First-principles data

- GaSb-I, Si_Sb-V_Sb complex, charge +2, atom: Ga with 1 Si at 2.39 Å and 2 Sb at 2.64 Å, 2.4 Å from the defect: DFT-r2SCAN ground-state partial charge on gallium from Bader analysis 0.24 e, change in Ga Bader charge relative to the perfect crystal -0.07 e
- NiSi (space group Pnma), one excess Ga atom, on a Ni site, having kicked out the Ni atom: DFT-r2SCAN Ga Bader charge 0.39 e, atomic magnetic moment of gallium 0 μB, trace of the relaxation volume tensor 20.7 Å³, shortest gallium-nickel distance 2.38 angstrom, shortest gallium-silicon distance 2.44 angstrom
- β-Ga2O3 (space group C2/m), Be on Ga's site next to Sn on Ga's site, charge 0, on the Ga site with 4 O at 1.84 to 1.87 Å and the Ga site with 6 O at 1.94 to 2.08 Å: DFT-r2SCAN 2-atom average of the Ga net atomic charge (Bader) at 3.3 Å from the defect center 1.91 e, q_Bader(Ga) for one atom 3.6 Å from the defect center 2.00 e, q_Bader(O) for one atom 3.7 Å from the defect center -1.30 e
- zinc blende GaAs, point defect Ca_Ga, charge -1, atom: Ga with 4 As at 2.40 to 2.47 Å, 4.1 Å from the defect: DFT-r2SCAN ground-state partial charge on gallium from Bader analysis 0.67 e, change in Ga Bader charge relative to the perfect crystal 0.00 e
- an extra Ga atom in amorphous Ru37Ta37N26, relaxed from the largest voids, mean over sites: DFT-r2SCAN (remark: a learned potential made the glass) Bader charge of Ga at rest -0.01 e, V_B(Ga), relaxed site 14.4 Å³, m_Ga at the local minimum 0 μB, nearest-neighbour distance from Ga at its equilibrium position 2.29 angstrom
- HfZrO4 (space group Pc), Ga on Hf's site next to Ta on Hf's site, polar orthorhombic phase, Hf and Zr in alternate (001) planes, charge 0, atom: Ga with 6 O at 1.94 to 2.26 Å, part of the defect: DFT-r2SCAN ground-state partial charge on gallium from Bader analysis 1.98 e
- Nb4N3 (space group I4/mmm), interstitial Ga (Ga_i) diffusion: DFT-r2SCAN Bader atomic charge of gallium in the transition-state configuration -0.67 e, magnetic moment of Ga at the transition state 0 μB, defect relaxation volume in the saddle-point configuration 18.2 Å³, minimum Ga-Nb distance at the transition state 2.24 angstrom, minimum Ga-N distance at the transition state 2.76 angstrom